First-principles data

TM run on Mg2Sc6C (Fm-3m), neutral Mg vacancy, 36-atom cell, from the pure elements (remark: doubtful: it includes the strain energy of another functional's geometry) finished: formation energy E_f = 2.5 eV
DFT-PBEsol run on Sr2Ag3Zn (Fmmm, #69), strontium-site sodium (next to 8 Ag and 4 Zn), substituted fraction x = 1/12 finished: D(E) averaged from about 0.4 eV below to about 0.4 eV above EF = 0.479 states/eV per atom
BEEF-vdW run on La2Sn2O7 (Fd-3m), Cd substituting for Sn, 1 in 8 finished: computed width of the largest electronic gap close to EF = 2.442 eV, computed highest occupied to lowest unoccupied eigenvalue gap = 0.161 eV; vs measured: undoped La2Sn2O7 (pyrochlore, Fd-3m): band gap = 4.5 eV
DFT-PBEsol run on CaCu2Al, film with its surfaces parallel to the (11-20) planes, ≈10 Å thick, Al → Ga substitution at the outermost Al sites finished: mean nearest-neighbor separation = 2.549 angstrom, thickness excluding van der Waals radii = 8.344 angstrom, substituent–host NN distance in the slab = 2.452 angstrom
HSE06+D3(BJ) run on 2H-WS2 (P63/mmc), Ru substituting for W, 1 in 8 finished: computed width of the largest electronic gap close to EF = 0.238 eV, computed highest occupied to lowest unoccupied eigenvalue gap = 0.238 eV, M_tot per cell = 2 μB, maximum site-projected spin moment = 0.839 μB; vs measured: undoped WS2 (P63/mmc): band gap = 1.35 eV (indirect, bulk)
DFT-r2SCAN run on C40 CrSi2 (P6222), Cu substituting for Si, 1 in 18 finished: a-axis length = 4.399 angstrom, cell parameter along the c axis = 6.269 angstrom, avg. dopant–NN distance (10 neighbors) = 2.498 angstrom, volume change per atom = 0.671 %
MS-PBEl run on SrHfO3 (R-3c), Sb substituting for Hf, 1 in 6 finished: M_tot per cell = 1 μB, maximum site-projected spin moment = 0.287 μB
PBEsol+DMFT run on ZrIrCoZn (F-43m, #216), iridium-site iron, substituted fraction x = 1/8 finished: largest paramagnetic-state d-shell local moment at long times = 0.304 μB, instantaneous d-shell moment (maximum over sites) = 1.705 μB
DFT-PBEsol run on Ta3Mo (P-1), neutral Mo vacancy, 32-atom cell finished: D(E) averaged from about 0.4 eV below to about 0.4 eV above EF = 1.072 states/eV per atom
DFT-HSE06 run on ScZnCrO4 (Imma, #74), neutral zinc monovacancy, 28-atom supercell finished: computed width of the largest electronic gap close to EF = 1.850 eV, computed highest occupied to lowest unoccupied eigenvalue gap = 0.107 eV, M_tot per cell = 0.000 μB, maximum site-projected spin moment = 2.774 μB
DFT (LDA) run on Pt2Ag (P-3m1), (10-11) surface, 13.6 Å film finished: computed VBM–CBM gap = 0.0 eV
DFT-r2SCAN run on Sc2Fe4SiGeC2 (Amm2, #38) finished: polycrystalline shear wave velocity = 3.762 km/s, Debye temperature from elastic wave velocities = 543.5 K
HISS run on In2TeSe (Cm, #8) finished: computed VBM–CBM gap = 1.5 eV
r2SCAN+rVV10 run on Zr2Pd3NiAl2 (P3m1, #156), (11-20)-oriented surface, 4.2 Å thick film finished: surface energy = 2.0 J/m2
DFT-r2SCAN run on Zr3Nb2TaGe4 (P2/m, #10) finished: D(E) averaged from about 0.4 eV below to about 0.4 eV above EF = 0.362 states/eV per atom, enthalpy of mixing ΔH_mix from the P4/m end members Zr5TaGe4 and Nb5TaGe4 = -9.746 meV/atom
DFT-r2SCAN run on Mg11YCu (C2/m, #12), neutral antisite yttrium on the copper sublattice, 52-atom supercell finished: average outward displacement of the defect's nearest neighbors = 0.198 angstrom, max. displacement of host atoms = 0.251 angstrom